First-principles data

Q: What does DFT (r2SCAN) give for rhombohedral Fe<sub>2</sub>Co<sub>2</sub>Al(10-17) (space group R-3m, #166)?
A: The surface formation energy is 2.63 J/m².

Q: What does r2SCAN+rVV10 give for orthorhombic Sc<sub>6</sub>GaS<sub>4</sub>(130) (space group Cmcm, #63)?
A: The vacuum work function is 3.16 eV.

Q: What does DFT (r2SCAN) give for GdIn (space group P4/mmm)?
A: The ΔH<sub>f</sub> is -0.61 eV/atom.

Q: What does hybrid DFT (HSE06) give for monoclinic Cu<sub>2</sub>In<sub>2</sub>Te<sub>3</sub>S (space group C2, #5)?
A: The calculated electronic band gap is 0.99 eV.

Task: estimate the DFT (r2SCAN) result for cubic TlZnF<sub>3</sub> (space group Pm-3m, #221).
Answer: net magnetic moment μ 0.00 Bohr magnetons per atom

Q: What does DFT (r2SCAN) give for orthorhombic perovskite strontium hafnate (space group Pnma, #62) (without spin polarization)?
A: The atomic volume is 13.7 Å³ per atom.

Task: estimate the r2SCAN, against HSE06's band edges result for S-site N in monoclinic Li<sub>3</sub>PaS<sub>4</sub> (space group P2/c, #13).
Answer: donor ionization energy 1.51 eV, acceptor ionisation energy (E<sub>A</sub> − E<sub>V</sub>) 1.27 eV, peak emission energy E<sub>em</sub> of the defect 1.28 eV and classical energy barrier to non-radiative capture at the defect 0.67 eV

Task: estimate the DFT (r2SCAN) result for interstitial H in BaPdSn3 (space group I4mm).
Answer: binding energy (BE) of one additional H atom -0.50 eV, lattice volume expansion due to a single hydrogen interstitial 4.8 Å3 and change in total magnetic moment of the cell on adding one H atom 0.00 Bohr magnetons

Q: What does DFT (r2SCAN) give for orthorhombic MgZr<sub>2</sub>N<sub>3</sub>(010) (space group Pnma, #62)?
A: The vacuum work function is 2.34 eV.

Q: What does DD-RSH-CAM, as a correction to r2SCAN give for triclinic potassium tetrasilicate(011) (space group P-1, #2)?
A: The IP (DD-RSH-CAM) is 7.56 eV and the electron affinity χ calculated with DD-RSH-CAM is -1.90 eV.

Task: estimate the DFT (r2SCAN) result for Zr3MnFe8 (space group R3m).
Answer: maximum magnetic moment on an individual atom 3.71 Bohr magnetons, volume magnetization μ<sub>0M</sub> 1.28 T, absolute value of the spin polarization at E<sub>F</sub> 11 % and min(E<sub>non</sub>-FM) − E<sub>FM</sub> 78 meV per magnetic atom

Task: estimate the r2SCAN+rVV10 result for tetragonal Cu<sub>27</sub>Se<sub>20</sub> (space group P-4, #81).
Answer: bulk modulus B 81 GPa

Q: What does DFT (r2SCAN) give for rhombohedral KLaSe<sub>2</sub> (space group R-3m, #166)?
A: The net magnetic moment μ is 0.00 Bohr magnetons per atom.

Q: What does r2SCAN+rVV10 give for Mg4Te3S (space group Pmn21)?
A: The calculated electronic band gap is 3.07 eV.

Task: estimate the DFT (r2SCAN) result for Heusler Co<sub>2</sub>ZnGe.
Answer: lowest antisite pair formation energy 0.29 eV

Task: estimate the DFT (r2SCAN) result for alpha-quartz-type GaAsO4 (space group P3121).
Answer: Wulff shape elongation 1.01, equilibrium crystal shape (ECS) flatness 1, fractional area of the dominant set of symmetry-equivalent faces on the Wulff polyhedron 83 %, weighted surface energy of the Wulff shape 0.78 J/m², E<sub>form</sub> (5 nm NP) -1.556 eV/atom and sphericity of the Wulff shape 0.86